First-principles data

Q: What does DFT (r2SCAN) give for an O atom (bonded to 1 In and 2 Ga at 1.86 to 2.22 Å) in amorphous ternary oxide containing indium and gallium in a mole ratio of 1 to 5 (melt-quench model no. 6, without defects) (remark: such values missed their lab check; a learned potential made the glass)?
A: The oxygen-17 quadrupolar coupling C_Q is 4.84 MHz and the asymmetry ηQ of the quadrupole coupling tensor is 0.54.

Q: What does HSE06 on r2SCAN geometries give for an O atom (bonded to 3 In and 1 Zn at 2.07 to 2.20 Å) in amorphous multicomponent oxide with In, Ga and Zn cations in a mole ratio of 3:2:1 (melt-quench model no. 6, without defects) (remark: such values missed their lab check; a learned potential made the glass)?
A: The oxygen-17 quadrupolar coupling C_Q is 2.21 MHz.

Q: What does LAK on r2SCAN geometries give for an O atom (bonded to 2 Ga and 1 Zn; 3.70 Å from the defect) at an O vacancy with one H 3.1 Å away (charge -1; as H on metal; the missing O was bonded to 1 In, 1 Ga and 2 Zn; the metals nearest to the vacant site are In at 1.7 Å, In at 2.1 Å, Zn at 2.2 Å, Ga at 2.7 Å and Zn at 3.2 Å) in amorphous In-Ga-Zn oxide (In:Ga:Zn = 1:1:2) (remark: such values missed their lab check; a learned potential made the glass; metals trap two of the electrons, and in HSE06 such forms are almost never as stable as charge +1; includes a lasting rearrangement of the glass)?
A: The oxygen-17 quadrupolar coupling C_Q is 3.87 MHz.

Task: estimate the HSE06 on r2SCAN geometries result for an O atom (bonded to 3 In; 3.37 Å from the defect) at interstitial H (charge -1; as a hydroxyl; nearest metals Ga at 2.3 Å, In at 2.6 Å, In at 2.8 Å, Ga at 3.0 Å and In at 3.3 Å) in amorphous ternary oxide containing indium and gallium in a mole ratio of 3 to 1 (remark: such values missed their lab check; a learned potential made the glass; the structure isn't a minimum in HSE06; it may ionize in a larger cell; metals trap two of the electrons, and in HSE06 such forms are almost never as stable as charge +1; includes a lasting rearrangement of the glass).
Answer: oxygen-17 quadrupolar coupling C_Q 4.51 MHz

Q: What does HSE06 on r2SCAN geometries give for an O atom (bonded to 2 In and 1 Ga; 3.46 Å from the defect) at interstitial H (charge -1; as H on metal; nearest metals Ga at 1.6 Å, In at 2.5 Å, In at 2.8 Å, In at 3.0 Å and Ga at 3.2 Å) in amorphous ternary oxide containing indium and gallium in a mole ratio of 2 to 1 (remark: such values missed their lab check; a learned potential made the glass; usually not the lowest form at this charge)?
A: The oxygen-17 quadrupolar coupling C_Q is 3.87 MHz.

Task: estimate the HSE06 on r2SCAN geometries result for an O atom (bonded to 1 In and 2 Ga; 2.58 Å from the defect) at an O vacancy with one H 2.3 Å away (charge -1; as H on metal; the missing O was bonded to 1 In and 3 Ga; the metals nearest to the vacant site are Ga at 1.6 Å, Ga at 1.7 Å, Ga at 2.3 Å, In at 2.7 Å and Ga at 3.3 Å) in amorphous ternary oxide containing indium and gallium in a mole ratio of 1 to 2 (remark: such values missed their lab check; a learned potential made the glass; metals trap two of the electrons, and in HSE06 such forms are almost never as stable as charge +1).
Answer: oxygen-17 quadrupolar coupling C_Q 4.95 MHz

Task: estimate the LAK on r2SCAN geometries result for an O atom (bonded to 3 Ga; to 2 Ga and 1 Zn without the defect; 2.29 Å from the defect) at an O vacancy holding two H (charge +2; as one H on metal and a hydroxyl; the missing O was bonded to 3 Ga; nearest metals Ga at 1.9 Å, Ga at 2.0 Å, Ga at 2.1 Å, Zn at 3.0 Å and Ga at 3.1 Å) in amorphous ternary oxide containing gallium and zinc in a mole ratio of 5 to 1 (remark: such values missed their lab check; a learned potential made the glass).
Answer: oxygen-17 quadrupolar coupling C_Q 6.94 MHz

Q: What does LAK on r2SCAN geometries give for an O atom (bonded to 2 In and 2 Zn; 2.50 Å from the defect) at an O vacancy (charge +2; the missing O was bonded to 4 Zn; nearest metals Zn at 2.0 Å, Zn at 2.1 Å, Zn at 2.3 Å, Zn at 2.5 Å and Zn at 3.3 Å) in amorphous ternary oxide containing indium and zinc in a mole ratio of 1 to 5 (remark: such values missed their lab check; a learned potential made the glass; includes a lasting rearrangement of the glass)?
A: The oxygen-17 quadrupolar coupling C_Q is 2.97 MHz.

Task: estimate the LAK on r2SCAN geometries result for an O atom (bonded to 1 In and 2 Ga; 3.60 Å from the defect) at an O vacancy (charge 0; the missing O was bonded to 1 In and 2 Ga; nearest metals Ga at 1.6 Å, Ga at 1.6 Å, In at 2.3 Å, Ga at 3.5 Å and Ga at 3.8 Å) in amorphous multicomponent oxide with In, Ga and Zn cations in a mole ratio of 2:3:1 (remark: such values missed their lab check; a learned potential made the glass).
Answer: oxygen-17 quadrupolar coupling C_Q 3.90 MHz

Task: estimate the HSE06 on r2SCAN geometries result for an O atom (bonded to 2 Ga at 1.78 to 1.79 Å) in amorphous ternary oxide containing gallium and zinc in a mole ratio of 2 to 1 (melt-quench model no. 4, without defects) (remark: such values missed their lab check; a learned potential made the glass).
Answer: oxygen-17 quadrupolar coupling C_Q 4.65 MHz

Task: estimate the DFT (r2SCAN) result for an O atom (bonded to 2 In and 2 Zn; 3.14 Å from the defect) at an O vacancy holding one H (charge +1; as H on metal; the missing O was bonded to 4 In; nearest metals In at 1.9 Å, In at 2.1 Å, In at 2.4 Å, In at 2.6 Å and In at 3.3 Å) in amorphous ternary oxide containing indium and zinc in a mole ratio of 2 to 1 (remark: such values missed their lab check; a learned potential made the glass).
Answer: oxygen-17 quadrupolar coupling C_Q 2.33 MHz and asymmetry ηQ of the quadrupole coupling tensor 0.73

Q: What does LAK on r2SCAN geometries give for an O atom (of a hydroxyl; neighbours Ga at 1.88 Å (which has 4 O), Zn at 1.94 Å (4 O); H at 0.981 Å; 0.98 Å from the defect) at interstitial H (charge +1; as a hydroxyl; nearest metals Zn at 2.3 Å, Zn at 2.3 Å, Ga at 2.4 Å, Zn at 2.5 Å and Ga at 3.0 Å) in amorphous Ga-Zn oxide (Ga:Zn = 1:1) (remark: such values missed their lab check; a learned potential made the glass)?
A: The oxygen-17 quadrupolar coupling C_Q is 6.22 MHz and the asymmetry ηQ of the quadrupole coupling tensor is 0.86.

Task: estimate the DFT (r2SCAN) result for an O atom (bonded to 1 Ga and 3 Zn at 1.90 to 2.32 Å) in amorphous In-Ga-Zn oxide (In:Ga:Zn = 2:1:1) (defect-free, quenched sample 8) (remark: such values missed their lab check; a learned potential made the glass).
Answer: oxygen-17 quadrupolar coupling C_Q 2.11 MHz and asymmetry ηQ of the quadrupole coupling tensor 0.83

Q: What does HSE06 on r2SCAN geometries give for an O atom (bonded to 2 In and 2 Zn; to 2 In and 1 Zn without the defect; 3.49 Å from the defect) at interstitial H (charge -1; as a hydroxyl; nearest metals Zn at 2.7 Å, In at 2.7 Å, In at 3.1 Å, Zn at 3.2 Å and Ga at 3.3 Å) in amorphous multicomponent oxide with In, Ga and Zn cations in a mole ratio of 1:4:1 (remark: such values missed their lab check; a learned potential made the glass; metals trap two of the electrons, and in HSE06 such forms are almost never as stable as charge +1)?
A: The oxygen-17 quadrupolar coupling C_Q is 1.75 MHz.

Task: estimate the HSE06 on r2SCAN geometries result for an O atom (bonded to 3 In and 1 Zn; 2.78 Å from the defect) at an O vacancy with one H 3.4 Å away (charge -1; as H on metal; the missing O was bonded to 3 In and 1 Ga; the metals nearest to the vacant site are Ga at 1.5 Å, Zn at 1.9 Å, Ga at 2.2 Å, Zn at 3.2 Å and Ga at 3.3 Å) in amorphous InGaZnO4 (a-InGaZnO4) (remark: such values missed their lab check; a learned potential made the glass; metals trap two of the electrons, and in HSE06 such forms are almost never as stable as charge +1).
Answer: oxygen-17 quadrupolar coupling C_Q 1.65 MHz

Q: What does DFT (r2SCAN) give for an O atom (bonded to 2 In and 2 Zn; 3.63 Å from the defect) at interstitial H (charge +1; as a hydroxyl; nearest metals In at 2.6 Å, In at 2.7 Å, In at 2.8 Å, In at 2.9 Å and In at 3.1 Å) in amorphous ternary oxide containing indium and zinc in a mole ratio of 5 to 1 (remark: such values missed their lab check; a learned potential made the glass)?
A: The oxygen-17 quadrupolar coupling C_Q is 2.11 MHz and the asymmetry ηQ of the quadrupole coupling tensor is 0.29.

Task: estimate the HSE06 on r2SCAN geometries result for an O atom (bonded to 3 In and 1 Ga; 3.70 Å from the defect) at an O vacancy (charge 0; the missing O was bonded to 3 In and 1 Ga; nearest metals In at 1.6 Å, In at 2.0 Å, Ga at 2.4 Å, In at 2.4 Å and In at 3.7 Å) in amorphous ternary oxide containing indium and gallium in a mole ratio of 1 to 1 (remark: such values missed their lab check; a learned potential made the glass; the sign means little, as η is near 1).
Answer: oxygen-17 quadrupolar coupling C_Q 2.46 MHz

Task: estimate the HSE06 on r2SCAN geometries result for an O atom (of a hydroxyl; neighbours Ga at 1.88 Å (which has 4 O), Zn at 1.96 Å (4 O); H at 0.993 Å; 0.99 Å from the defect) at interstitial H (charge +1; as a hydroxyl; nearest metals Zn at 2.4 Å, Ga at 2.4 Å, Zn at 2.5 Å, Zn at 2.7 Å and Ga at 2.9 Å) in amorphous ternary oxide containing gallium and zinc in a mole ratio of 1 to 2 (remark: such values missed their lab check; a learned potential made the glass).
Answer: oxygen-17 quadrupolar coupling C_Q 6.15 MHz and asymmetry ηQ of the quadrupole coupling tensor 0.63

Task: estimate the LAK on r2SCAN geometries result for an O atom (bonded to 2 In and 2 Zn; 2.57 Å from the defect) at an O vacancy with one H 2.1 Å away (charge -1; as H on metal; the missing O was bonded to 1 In and 3 Zn; the metals nearest to the vacant site are Zn at 1.6 Å, Zn at 1.9 Å, In at 2.0 Å, Zn at 2.7 Å and Zn at 3.3 Å) in amorphous multicomponent oxide with In, Ga and Zn cations in a mole ratio of 3:1:1 (remark: such values missed their lab check; a learned potential made the glass; it may ionize in a larger cell; metals trap two of the electrons, and in HSE06 such forms are almost never as stable as charge +1).
Answer: oxygen-17 quadrupolar coupling C_Q 4.70 MHz